Calculated properties

Compound, System, Functional, Remark, Thermochemical threshold energy at 0 K [eV]
gas-phase EI fragmentation pathway Mo(CF3)F5 + e⁻ → Mo(CF3)F4 + F⁺ + 2e⁻, -, ωB97M-V//ωB97X-D3(BJ), not checked against measurements, 20.76
the gas-phase dissociative electron attachment e⁻ + MoF3Cl2 → MoF2Cl2⁻ + F, -, PBE0-D3(BJ)//ωB97X-D3(BJ), not checked against measurements, 1.10
O⁻ production by DEA to gas-phase RuO(OH)2 with Ru(OH)2 as the neutral fragment, -, CCSD(T)//ωB97X-D3(BJ), not checked against measurements; some of this molecule's thresholds have a large triples correction; a ground state's spin is unsure, 3.32
Br⁻ + SiH3⁺ ion-pair channel of gas-phase SiH3Br under electron impact, -, CCSD(T)//ωB97X-D3(BJ), not checked against measurements, 8.71
gas-phase dissociative electron attachment e⁻ + SiF4(PMe3) → SiF3(PMe3) + F⁻, -, ωB97M-V//ωB97X-D3(BJ), not checked against measurements, 3.27
gas-phase ion-pair formation e⁻ + Mo(NtBu)2Me2 → Mo(NtBu)Me2⁻ + NtBu⁺ (rearranged) + e⁻, -, ωB97M-V//ωB97X-D3(BJ), not checked against measurements; a ground state's spin is unsure, 10.12
gas-phase dissociative electron attachment e⁻ + Hf(MeCp)Me → Hf(MeCp)⁻ + CH3, -, PBE0-D3(BJ)//ωB97X-D3(BJ), not checked against measurements; a ground state's spin is unsure, 2.59
gas-phase ion-pair formation e⁻ + SiMe3(CH2tBu) → SiMe3⁻ + CH2tBu⁺ (rearranged) + e⁻, -, PBE0-D3(BJ)//ωB97X-D3(BJ), not checked against measurements, 9.28
H⁻ production by DEA to gas-phase C2H3 with CH2C as the neutral fragment, parent molecule: vinyl radical, CCSD(T)//ωB97X-D3(BJ), not checked against measurements, 2.62
dissociative electron attachment to gas-phase VH producing V⁻ and H, -, r2SCAN-D4//ωB97X-D3(BJ), not checked against measurements, 2.15
the gas-phase dissociative ionization e⁻ + IrF(CO) → IrF + CO⁺ + 2 e⁻, -, ωB97M-V//ωB97X-D3(BJ), "not checked against measurements; includes a large, rough spin-orbit shift", 16.77
gas-phase dissociative electron attachment e⁻ + ZrCl3(acac) → ZrCl3⁻ + acac, acac: acetylacetonato, r2SCAN-D4//ωB97X-D3(BJ), not checked against measurements; a ground state's spin is unsure, 3.82
the gas-phase ion-pair formation e⁻ + Fe(CO)4(NH3) → Fe(CO)4⁻ + NH3⁺ + e⁻, -, B2GP-PLYP-D3(BJ)//ωB97X-D3(BJ), not checked against measurements; the double hybrid and the other functionals disagree; spin-contaminated, 10.25
the gas-phase dissociative ionization e⁻ + TaClBr2 → TaClBr⁺ + Br + 2 e⁻, -, ωB97M-V//ωB97X-D3(BJ), not checked against measurements; a ground state's spin is unsure, 11.69
S⁻ production by DEA to gas-phase AsS2 with AsS as the neutral fragment, -, r2SCAN-D4//ωB97X-D3(BJ), not checked against measurements, 0.79
F⁻ production by DEA to gas-phase WOF4 with WOF3 as the neutral fragment, -, r2SCAN-D4//ωB97X-D3(BJ), not checked against measurements, 2.46